| crystal | space group | functional | CBM effective mass [m_e] |
|---|---|---|---|
| AgNa2O2Tl | I4mm | r2SCAN+D4 | 0.72 |